r²SCAN gives Y3IrPd2Al3 (space group P-62m) a computed energy gap of 0.00 eV.

HSE06 gives Cs3TeO4F (space group P-43m, #215) a computed energy gap of 5.09 eV.

r2SCAN+rVV10 predicts that Pb2Pa2Se7 (space group Imm2, #44) has a computed energy gap of 0.42 eV.

HSE06 gives Ba3Zn5In2O11 (space group F-43m, #216) a computed energy gap of 3.40 eV.